Computed values

Calculations on Bi3Hg (space group I4/mmm) with DFT (PBEsol) yield a Fermi-surface average of v_F of 9.949 10⁵ m/s.
With DFT (LDA), we obtain for CdMnO2 (space group R-3m) (under 5 GPa pressure) a Fermi-surface average of v_F of 2.361 10⁵ m/s and a maximum atom-resolved spin moment of 4.335 μB.
Calculations on AlGe2V (space group R3m) with TPSS yield a Fermi-surface average of v_F of 2.304 10⁵ m/s.
With DFT (LDA), we obtain for In3Y (space group Pm-3m) (fixed YTl3 cell) (remark: doubtful) a Fermi-surface average of v_F of 6.638 10⁵ m/s.
With DFT (PBEsol), we obtain for MoTaN2 (space group P4/mmm) a Fermi-surface average of v_F of 6.023 10⁵ m/s.
With MS2, we obtain for rhombohedral Sb (space group R-3m) (at 3 GPa) a Fermi-surface average of v_F of 6.953 10⁵ m/s.
Calculations on As2Ba (space group P6/mmm) with TPSS (remark: doubtful) yield a Fermi-surface average of v_F of 4.021 10⁵ m/s.
With DFT (PBE), we obtain for AgAl (space group R-3m) (started as R-3m) (remark: doubtful) a Fermi-surface average of v_F of 8.521 10⁵ m/s.
Calculations on I3K (space group I4/mmm) with r2SCAN+D4 yield a Fermi-surface average of v_F of 6.108 10⁵ m/s.
Calculations on NaSb (space group P63/mmc) (starting from the NiAs-type structure) with DFT (PBE) (remark: doubtful) yield a Fermi-surface average of v_F of 3.328 10⁵ m/s.
With LAK, we obtain for CoOPdS (space group R3m) (+1% (11-20) biaxial strain) a Fermi-surface average of v_F of 4.947 10⁵ m/s, an E_strained − E_unstrained of 2.822 meV atom⁻¹ and a half-trace of the in-plane stress tensor (compression negative) of 3.144 GPa.
With DFT (LDA), we obtain for Ti2SiGe (space group P-6m2) (-2.4% biaxial strain in the (0001) plane, other dimensions held) a Fermi-surface average of v_F of 2.983 10⁵ m/s, an E_strained − E_unstrained of 14.86 meV atom⁻¹ and a half-trace of the in-plane stress tensor (compression negative) of -6.114 GPa.